DFT results

## (101̄0) trigonal SrScPt₂Ga₂ surface in P3̄m1, 11.4 Å thick layer
DFT-HSE06 results
density of states within about 0.2 eV of the Fermi energy: 0.507 states/eV per atom

## tetragonal RuZnSn₄ in I4/mcm, neutral antisite Zn on the Ru sublattice (ZnRu), 24-atom supercell
DFT-PBEsol results
density of states within about 0.4 eV of the Fermi energy: 0.424 states/eV per atom

## beta-gallium(II) sulfide in P6₃/mmc, Zn substitutional on S (ZnS), 1 of 16 replaced
BEEF-vdW results
remark: doubtful: it includes the strain energy of another functional's geometry
energy of substitution: 3.42 eV

## cubic NbPdCu₄ in F4̄3m, neutral antisite Cu on the Pd sublattice (CuPd), vs. pure elements, 24 atoms/cell
WC results
remark: doubtful: it includes the strain energy of another functional's geometry
defect formation enthalpy ΔHf: 1.20 eV

## CsCl-type SmTl, neutral Tl vacancy (VTl), 32-atom cell, Sm-rich growth conditions
MACE-MPA-0 (machine-learned potential) results
defect formation enthalpy ΔHf: 0.64 eV

## orthorhombic LaInO3 in Pnma, Ga substituting for In, 12.5% Ga
DFT-PBEsol results
calculated widest band gap in the vicinity of the Fermi level: 2.940 eV
calculated E_gap (HOMO-LUMO): 2.940 eV

## (110) orthorhombic CaAuIn₂ surface in Cmcm, 8.4 Å thick layer
vdW-DF-cx results
density of states within about 0.2 eV of the Fermi energy: 0.457 states/eV per atom

## (110) tetragonal MgSc₂Co surface in P4/mmm, 8.8 Å thick layer
DFT-HSE06 results
calculated E_gap: 0.00 eV